First-principles data

With r²SCAN with semicore states, we obtain for an O atom (bonded to 3 In and 1 Zn at 1.88 to 2.33 Å) in a-InGaZnO₄ obtained at a quenching rate of 270 K ps⁻¹ (pristine, quenched model 6) (remark: such values missed their lab check; a learned potential made the glass) a C_Q (e²qQ/h) of ¹⁷O of 2.39 MHz.

With DD-r²SCAN, we obtain for Cu replacing Si in 4H-CSi (h configuration on the Si sublattice, M(q = -2) = 1 μ_B, M(q = -3) = 0 μ_B) a ΔQ in the one-dimensional configuration coordinate diagram (-2/-3) of 0.52 amu^½ Å and a largest single-atom relaxation between charge states -2 and -3 of 0.05 Å.

Calculations on Cu in an interstitial position in α-quartz O₂Si (charge +2, spin 1/2, about C1 symmetry, nucleus: O with 2 Si at 1.65 to 1.67 Å and 1 Cu at 2.26 Å, 2.26 Å from the atom with the most spin) with r²SCAN on HSE06 geometries (remark: in a test radical the isotropic part was over 25% off the all-electron value) yield a ¹⁷O hyperfine coupling (Axx + Ayy + Azz)/3 of -22.3 MHz and a uniaxial hyperfine constant b of the oxygen-17 nucleus (A∥ = a + 2b) of -8.37 MHz.

Calculations on a Ga atom (neighbours O at 1.82, 1.83 and 1.84 Å; nearest metal Ga at 2.67 Å; 1.9 Å from the defect) with the most spin in its sphere at an O vacancy (charge +1; the missing O was bonded to 2 Ga and 1 Zn; nearest metals Ga at 1.9 Å, Ga at 1.9 Å, Zn at 2.8 Å, Ga at 3.2 Å and Ga at 3.3 Å) in amorphous indium gallium zinc oxide with an atomic ratio of In:Ga:Zn = 1:3:2 with r2SCAN meta-GGA (remark: not checked against measurements; a learned potential made the glass; this method's Ga and In couplings were 30 to 70% too small in two measured radicals; the isotropic part lacks core polarization; this form is never the stable one in HSE06) yield an isotropic component of the ⁶⁹Ga hyperfine coupling tensor of 1019 MHz, a gallium-69 principal hyperfine value of least magnitude of 953 MHz, a ⁶⁹Ga hyperfine principal value (intermediate in magnitude) of 956 MHz and a largest-magnitude principal value of the ⁶⁹Ga hyperfine tensor of 1147 MHz.

With DFT (PBEsol), we obtain for rutile TiO₂ with 2 La_Ti and 2 Li_i per 8-f.u. cell (lowest arrangement found, stress-free, space group Ima2, the ideal rutile cell's axes a ≤ b, single domain at 0 K and fixed strain) (remark: the same calculation in r2SCAN+rVV10 missed its lab check; undoped rutile TiO2 comes out much too soft) an εr along b between E = −1 and +1 MV/cm of 33.9, a b-axis polarization induced by an electric field of 1 MV/cm of 2.91 μC/cm² and an energy storage density at 1 MV/cm along b of 1.45 J/cm³.

Calculations on Cl on O's site in amorphous In-Ga oxide (In:Ga = 3:1) (at an O site originally bonded to In at 2.15 Å, In at 2.16 Å, In at 2.17 Å, In at 2.21 Å, Fermi level at the conduction band minimum, against ½Cl2 and ½O2) with HSE06 hybrid DFT (remark: a learned potential made the glass; not checked against measurements; one site in one model) yield a ΔEf (charge +1) of 2.59 eV.

With DFT (PBEsol), we obtain for Li2PtH2 (Immm) (r2SCAN structure, axes a < b < c) a ballistic conductance per unit area across the (111) plane of 0.363 ×10¹⁵ S/m².

Calculations on the reaction of the HF₂⁻ anion with GeH₂(SiH₃)–OH (model compound for SiGe) that cleaves the Ge–O linkage in water (extra explicit waters: 3, etchant: 1 M, mechanism: associative) with r²SCAN-D4/SMD//B3LYP-D4 (remark: this method missed its lab check) yield a Gibbs free energy of activation ΔG‡ at 25 °C for the greatest climb from the reactants or any previously reached minimum of 46.1 kJ mol⁻¹ and a log10 of the pseudo-first-order Eyring rate constant per bond in s⁻¹ at 25 °C and 1 mol/L etchant of 4.7.

With LAK on r²SCAN geometries, we obtain for an In atom (bonded to 5 O; 3.66 Å from the defect) at interstitial H (charge +1; as a hydroxyl; nearest metals In at 2.6 Å, Ga at 2.6 Å, In at 2.7 Å, Ga at 2.8 Å and In at 2.8 Å) in amorphous In-Ga-Zn oxide (In:Ga:Zn = 2:1:1) (remark: such values missed their lab check, which had only other elements; a learned potential made the glass) a ¹¹⁵In quadrupolar coupling constant C_Q of -126 MHz.

Calculations on the OH⁻-induced splitting of the Si–N bond of the water-solvated silicon nitride cluster Si(NHSiH₃)₂(NH₂)-NHSiH₃ (extra explicit waters: 3, etchant: 1 M, mechanism: associative) with ωB97M-V/C-PCM//B3LYP-D4 (remark: this method missed its lab check) yield a ΔGRC relative to isolated reactants (T = 25 °C) of 30.8 kJ mol⁻¹, an activation free energy from the separated reactants to the first transition state (Si–O bond formation) at 25 °C of 59.0 kJ mol⁻¹, a free energy of intermediate 1 (adduct) at 25 °C with respect to the separated reactants of 30.2 kJ mol⁻¹, a Gibbs energy ΔG of transition state 2 (transfer of hydrogen) relative to the infinitely separated reactants at 25 °C of 57.4 kJ mol⁻¹, a ΔG of the second intermediate vs. separated reactants (adduct, 25 °C) of 53.0 kJ mol⁻¹ and a ΔG of the product complex vs. separated reactants (25 °C) of -23.1 kJ mol⁻¹.

With RPBE//r²SCAN+rVV10, we obtain for the reaction HBr(g) → Br(surface) + 1/2 H2(g) on originally adsorbate-free Si(100) with buckled dimer rows in p(2×2) order, with 1.7 Br nm⁻² added by adsorption (1.18 nm^2 surface supercell) (remark: r2SCAN+rVV10 missed its lab check on metals) a mean energy of reaction for building up this coverage from zero of -1.52 eV.

Calculations on the reaction AlH2(acac)* → AlH(acac)* + H* on Ni(111) (acac: acetylacetonate) with RPBE//rev-vdW-DF2 yield a transition-state energy relative to the gas-phase reactant of -0.12 eV.